Calculated properties

| crystal | symmetry | system | method | remark | result |
|---|---|---|---|---|---|
| ordered Cs0.5Li1.5NpS3 | C2/m, #12 | - | r²SCAN+rVV10 shifted to the HSE06 gap | - | calculated energy difference ΔE (absorption onset minus band gap) 0.11 eV; photon energy hν at the 10 per micron onset of direct absorption 3.26 eV; absorption coefficient at 589 nm from direct transitions 0.00 per μm; maximum theoretical PV efficiency for a 0.5-micrometer-thick absorber (direct absorption only) 17.9 % |
| Ge(TeO3)2 | P21/c, #14 | antimony-for-tellurium substitution (SbTe), in the growth that favours it most | r²SCAN with HSE06 band edges | further charges may be stable | energy of formation for net charge +3 with the electron chemical potential at the VBM -0.33 eV; energy of formation for net charge +2 with the electron chemical potential at the VBM 0.69 eV |
| Fe2VGa | P4/mmm | - | r²SCAN + SOC | - | magnetocrystalline anisotropy K 0.60 MJ/m³; E_MCA 0.091 meV per magnetic atom |
| RbVF4 | Cmmm, #65 | - | r²SCAN + SOC | - | local orbital moment on V for spin quantisation along the c axis -0.045 Bohr magnetons; orbital moment μ_L of V for spins parallel to the a axis -0.033 Bohr magnetons |